Computed values

Within DFT (r2SCAN), La4HfN5 (I4) is found to have a La-site V_zz of -10.3 ×10²¹ V/m², a η_Q(La) of 0.78, a La NQCC (absolute value) of 51.5 MHz, a position of the highest-frequency peak in the lanthanum NQR spectrum of 10.3 MHz, a Hf-site V_zz of 27.3 ×10²¹ V/m² and a η_Q(Hf) of 0.00. Within DFT (r2SCAN), CaMg3 (P6_3/mmc) is found to have a Ca-site V_zz of 0.82 ×10²¹ V/m², a η_Q(Ca) of 0.00, a Ca NQCC (absolute value) of 0.813 MHz, a position of the highest-frequency peak in the calcium NQR spectrum of 0.174 MHz, a Mg-site V_zz of 0.50 ×10²¹ V/m² and a η_Q(Mg) of 0.27. scacchite (manganese dichloride) was studied in r2SCAN+U+rVV10, where its Mn-site V_zz equals 0.84 ×10²¹ V/m², its η_Q(Mn) equals 0.00, its Mn NQCC (absolute value) equals 6.68 MHz, its position of the highest-frequency peak in the manganese NQR spectrum equals 2.00 MHz, its Cl-site V_zz equals -2.33 ×10²¹ V/m² and its η_Q(Cl) equals 0.00. Within DFT (r2SCAN), Ba2LaRuO6 (R-3) is found to have a Ba-site V_zz of 2.85 ×10²¹ V/m², a η_Q(Ba) of 0.05, a Ba NQCC (absolute value) of 16.3 MHz, a position of the highest-frequency peak in the barium NQR spectrum of 8.15 MHz, a La-site V_zz of 3.68 ×10²¹ V/m² and a η_Q(La) of 0.01. Within r2SCAN+U+rVV10, MgMn5FeO12 (P1) is found to have a Mg-site V_zz of -0.94 ×10²¹ V/m², a η_Q(Mg) of 0.24, a Mg NQCC (absolute value) of 4.51 MHz, a position of the highest-frequency peak in the magnesium NQR spectrum of 1.34 MHz, a Fe-site V_zz of 4.59 ×10²¹ V/m² and a η_Q(Fe) of 0.20. Within DFT (r2SCAN), Ni7CuZn4 (P-1) is found to have a Cu-site V_zz of 1.81 ×10²¹ V/m², a η_Q(Cu) of 0.49, a Cu NQCC (absolute value) of 9.62 MHz and a position of the highest-frequency peak in the copper NQR spectrum of 5.00 MHz. Cu2ZnSI2 (Cmc2_1) was studied in r2SCAN+rVV10, where its Cu-site V_zz equals -4.12 ×10²¹ V/m², its η_Q(Cu) equals 0.08, its Cu NQCC (absolute value) equals 21.9 MHz, its position of the highest-frequency peak in the copper NQR spectrum equals 11.0 MHz, its Zn-site V_zz equals -8.24 ×10²¹ V/m² and its η_Q(Zn) equals 0.48. Within DFT (r2SCAN), Sr2NiAgAs2 (P-6m2) is found to have a Sr-site V_zz of -1.75 ×10²¹ V/m², a η_Q(Sr) of 0.00, a Sr NQCC (absolute value) of 12.9 MHz, a position of the highest-frequency peak in the strontium NQR spectrum of 2.15 MHz, an Ag-site V_zz of 20.6 ×10²¹ V/m² and a η_Q(Ag) of 0.00. Within DFT (r2SCAN), KBaYB6O12 (R3) is found to have a K-site V_zz of 2.00 ×10²¹ V/m², a η_Q(K) of 0.00, a K NQCC (absolute value) of 2.91 MHz, a position of the highest-frequency peak in the potassium NQR spectrum of 1.46 MHz, a Ba-site V_zz of 7.24 ×10²¹ V/m² and a η_Q(Ba) of 0.00. LiTb2FeO6 (R-3) was studied in r2SCAN+U, where its Li-site V_zz equals 0.086 ×10²¹ V/m², its η_Q(Li) equals 0.00, its Li NQCC (absolute value) equals 0.083 MHz, its position of the highest-frequency peak in the lithium NQR spectrum equals 0.041 MHz, its Fe-site V_zz equals 0.60 ×10²¹ V/m² and its η_Q(Fe) equals 0.13. Within r2SCAN+rVV10, AgInTeS (I2_12_12_1) is found to have an Ag-site V_zz of -5.18 ×10²¹ V/m², a η_Q(Ag) of 0.20, an In-site V_zz of -2.03 ×10²¹ V/m², a η_Q(In) of 0.80, an In NQCC (absolute value) of 38.0 MHz and a position of the highest-frequency peak in the indium NQR spectrum of 5.98 MHz. KAsBrF3 (P-1) was studied in DFT (r2SCAN), where its K-site V_zz equals 0.94 ×10²¹ V/m², its η_Q(K) equals 0.41, its K NQCC (absolute value) equals 1.37 MHz, its position of the highest-frequency peak in the potassium NQR spectrum equals 0.705 MHz, its As-site V_zz equals -22.9 ×10²¹ V/m² and its η_Q(As) equals 0.14. Within DFT (r2SCAN), LaPtCuGe2 (P4/nmm) is found to have a La-site V_zz of 6.94 ×10²¹ V/m², a η_Q(La) of 0.00, a La NQCC (absolute value) of 34.6 MHz, a position of the highest-frequency peak in the lanthanum NQR spectrum of 7.41 MHz, a Cu-site V_zz of -1.74 ×10²¹ V/m² and a η_Q(Cu) of 0.00. Tl2HfBr2Cl4 (C2/m) was studied in r2SCAN+rVV10, where its Br-site V_zz equals 9.11 ×10²¹ V/m², its η_Q(Br) equals 0.02, its Br NQCC (absolute value) equals 68.0 MHz, its position of the highest-frequency peak in the bromine NQR spectrum equals 34.0 MHz, its Cl-site V_zz equals 3.78 ×10²¹ V/m² and its η_Q(Cl) equals 0.20. actinium oxybromide (P4/nmm) was studied in DFT (r2SCAN), where its Ac-site V_zz equals 21.6 ×10²¹ V/m², its η_Q(Ac) equals 0.00, its O-site V_zz equals 0.099 ×10²¹ V/m², its η_Q(O) equals 0.00, its O NQCC (absolute value) equals 0.061 MHz and its position of the highest-frequency peak in the oxygen NQR spectrum equals 0.018 MHz. Within DFT (r2SCAN), SrAg5Ge2 (Immm) is found to have a Sr-site V_zz of 3.44 ×10²¹ V/m², a η_Q(Sr) of 0.41, a Sr NQCC (absolute value) of 25.4 MHz, a position of the highest-frequency peak in the strontium NQR spectrum of 4.17 MHz, a Ge-site V_zz of -4.70 ×10²¹ V/m² and a η_Q(Ge) of 0.43.